At the r²SCAN+U level, In2CrVO6 (R3, #146) (at 600 K) shows a median mean free path (MFP) of heat-conducting phonons of 30 nm, a v_median of heat-carrying phonons of 3.3 km s⁻¹ and a median lifetime of the phonons responsible for heat conduction of 7.0 ps.